Calculations on the reaction ZnEt2 → ZnEt* + Et* (dissociative adsorption) on monolayer h-BN (1.35 nm² cell) with transition-state theory on r2SCAN+rVV10 (remark: this method missed its lab check on barriers) yield a log10 of the pseudo-first-order rate constant (s⁻¹) for reaction of a free site with the gas at 1 Torr and 100 °C of -12.8, a log10 of the pseudo-first-order rate constant (s⁻¹) for reaction of a free site with the gas at 1 Torr and 200 °C of -10.1, a log10 of the pseudo-first-order rate constant (s⁻¹) for reaction of a free site with the gas at 1 Torr and 300 °C of -8.3, a log10 of the pseudo-first-order rate constant (s⁻¹) for reaction of a free site with the gas at 1 Torr and 400 °C of -7.1, a log10(k/s⁻¹) from the adsorbed state at 100 °C of -6.9 and a log10(k/s⁻¹) from the adsorbed state at 200 °C of -3.0.
With r2SCAN with semicore states, we obtain for a Ga atom (bonded to 4 O at 1.82 to 1.87 Å) (the lower in coupling of 2 such) in a-GaZnO (Ga:Zn = 5:1) (quenched structure 5, no defects) (remark: such values missed their lab check; a learned potential made the glass) a C_Q (e²qQ/h) of ⁷¹Ga of 11.3 MHz.